First-principles data

Within DFT (r2SCAN), an O atom (bonded to 1 In, 1 Ga and 1 Zn; 3.88 Å from the defect) at an O vacancy holding one H (charge +1; as H on metal; the missing O was bonded to 2 In, 1 Ga and 1 Zn; nearest metals In at 2.0 Å, Zn at 2.1 Å, Ga at 2.2 Å, In at 2.8 Å and Zn at 3.2 Å) in glassy InGaZnO<sub>4</sub> (remark: not checked against measurements; a learned potential made the glass; without the cell's charged background, about 0.2 eV higher per unit of positive charge; with the core hole its sign may differ) is found to have an O 1s XPS binding energy shift (initial-state approximation) referenced to the mean of all O sites in the defect-free film of -0.23 eV and an O 1s BE shift (initial state only, same atom, defective minus pristine) of 0.04 eV.